## cubic GaP, iridium dopant on a gallium site (Ir_Ga)
HSE06 hybrid DFT results
remark: spin-orbit coupling matters here, and is left out; less sure for a partly filled d or f shell
transition level ε(+/0) measured from the VBM: 0.53 eV
transition level ε(+/0) measured down from the CBM: 1.73 eV
transition level ε(0/−) measured from the VBM: 1.34 eV
transition level ε(0/−) measured down from the CBM: 0.92 eV
transition level ε(−/2−) measured from the VBM: 1.77 eV
transition level ε(−/2−) measured down from the CBM: 0.49 eV

## θ-Al2O3 in C2/m, silicon dopant on an aluminum site complexed with a silicon dopant on an aluminum site (Si_Al–Si_Al), lowest-energy configuration for each charge state
r2SCAN meta-GGA results
remark: its two charges lie on unlike sites or axes; not checked against measurements
transition level ε(0/2−) measured from the VBM: 5.46 eV
pressure dependence of the (0/-2) level above EV, d(ET − EV)/dP: 54 meV/GPa
pressure coefficient of the depth of the (0/-2) charge transition level below the conduction band edge: -9 meV/GPa

## zircon-type HfSiO4, fluorine dopant on an oxygen site (F_O), net magnetization 0 μB (q = +1), 1 μB (q = 0)
DD-r2SCAN results
remark: one charge is never the lowest (negative U)
transition level ε(+/0) measured from the VBM: 7.05 eV
transition level ε(+/0) measured down from the CBM: 1.53 eV

## Ga7AlAs8 in F-43m, Mo on Al's site, an ordered alloy
DD-RSH-CAM results
remark: spin-orbit coupling matters here, and is left out; less sure for a partly filled d or f shell
transition level ε(+/0) measured from the VBM: 0.95 eV
transition level ε(+/0) measured down from the CBM: 0.76 eV
transition level ε(0/−) measured from the VBM: 1.33 eV
transition level ε(0/−) measured down from the CBM: 0.38 eV

## Ga3AlP4 in P-43m, Ir on Al's site, an ordered alloy
r2SCAN with HSE06 band edges results
remark: spin-orbit coupling matters here, and is left out; less sure for a partly filled d or f shell; a charge may not be stable
transition level ε(−/2−) measured from the VBM: 2.08 eV
transition level ε(−/2−) measured down from the CBM: 0.21 eV

## 2H-MoS2 in P63/mmc, Ti on Mo's site, net spin 0 μB at charge 0 and 1 μB at charge -1
DD-r2SCAN results
transition level ε(0/−) measured from the VBM: 0.19 eV
transition level ε(0/−) measured down from the CBM: 1.18 eV

## rhombohedral Bi2Te3 in R-3m, interstitial silicon atom (Si_i)
HSE06 + a hydrogenic model with r2SCAN's band mass results
remark: a lower state may be missing; spin-orbit coupling matters here, and is left out; this method missed its lab check
transition level ε(2+/+) measured from the VBM: 0.86 eV
transition level ε(2+/+) measured down from the CBM: 0.00 eV
transition level ε(+/0) measured from the VBM: 0.86 eV
transition level ε(+/0) measured down from the CBM: 0.00 eV

## HfZrO4 in Pc, scandium dopant on a hafnium site complexed with a strontium dopant on a hafnium site (Sc_Hf–Sr_Hf), alloy with ordered site occupancies, energetically preferred defect structure taken separately for each charge
DD-r2SCAN results
remark: the pair may not be bound; not checked against measurements
transition level ε(−/3−) measured from the VBM: 1.91 eV
pressure dependence of the (-1/-3) level above EV, d(ET − EV)/dP: 9 meV/GPa
pressure coefficient of the depth of the (-1/-3) charge transition level below the conduction band edge: 4 meV/GPa

## wurtzite ZnO, sulfur dopant on an oxygen site complexed with a sulfur dopant on an oxygen site (S_O–S_O), lowest-energy configuration for each charge state
r2SCAN meta-GGA results
remark: the pair may not be bound; one charge would lose its carrier to a band; not checked against measurements
transition level ε(2+/0) measured from the VBM: -0.35 eV
pressure dependence of the (+2/0) level above EV, d(ET − EV)/dP: -15 meV/GPa
pressure coefficient of the depth of the (+2/0) charge transition level below the conduction band edge: 26 meV/GPa

## B3 AlSb, interstitial boron atom (B_i)
DD-RSH-CAM results
remark: a charge may not be stable; a lower state may be missing; spin-orbit coupling matters here, and is left out; this method missed its lab check
transition level ε(−/2−) measured from the VBM: 1.58 eV
transition level ε(−/2−) measured down from the CBM: 0.21 eV

## Ni adatom on the Se side of free-standing monolayer Janus 2H-WSSe
rev-vdW-DF2 results
remark: such values missed their lab check
transition level ε(+/0) measured from the VBM: -0.29 eV
transition level ε(+/0) measured down from the CBM: 2.03 eV
defect level ε(+1/0) with respect to the vacuum level: -5.93 eV
transition level ε(0/−) measured from the VBM: 1.99 eV
transition level ε(0/−) measured down from the CBM: -0.25 eV
defect level ε(0/-1) with respect to the vacuum level: -3.65 eV

## wurtzite AlN in P63mc, O on N's site, net spin 0 μB at charge +1 and 1 μB at charge 0
HSE06 hybrid DFT results
remark: one charge is never the lowest (negative U)
transition level ε(+/0) measured from the VBM: 5.31 eV
transition level ε(+/0) measured down from the CBM: 0.28 eV